crystal & case & theory & remark & ETS − EIS, with the adsorbed reactant as initial state [eV] \\
\hline
the reaction Nb(CH3)2Cl* → Nb(CH3)Cl* + CH3* on Si-terminated NbSi2(10-12) & - & rev-vdW-DF2 & this method missed its lab check; the surface itself rearranges & 0.42 \\
the reaction HCl* → Cl* + H* on Al-terminated θ-CuAl2(001) precovered with 9.6 Cl per nm² & 1.46 nm² cell & r²SCAN+rVV10//rev-vdW-DF2 & the same calculation in rev-vdW-DF2 missed its lab check on clean surfaces' barriers; the surface itself rearranges; the layer has a lower arrangement that the search missed; may include a further rebuilding of the surface & 0.60 \\